Computed values

With r²SCAN on PBEsol geometries, we obtain for Mg solute substituting for Ag at the edge dislocation with Burgers vector 1/2⟨110⟩ in Ag (#225) (b = 1/2⟨110⟩, line direction ⟨112⟩, slip plane (111), defect spacing of 9.9 Å along the line) (remark: this method missed its lab check) a defect–dislocation binding energy, positive for attraction of 0.05 eV.

Calculations on the point defect W_i in cubic GaAs (charge +1, spin 1/2, about C3v symmetry, nucleus: W with 4 Ga at 2.57 to 2.74 Å and 6 As at 2.78 to 2.89 Å, part of the defect and with the most spin) with DD-PBE0 on HSE06 geometries (remark: transition-metal guests' couplings missed their lab check; much of the isotropic part may be the PAW potential's error; the PAW potential made test molecules' isotropic parts too large; the orbital term is left out, and may be large; the isotropic part lacks core polarization) yield a ¹⁸³W Fermi contact coupling a_iso of -62.1 MHz.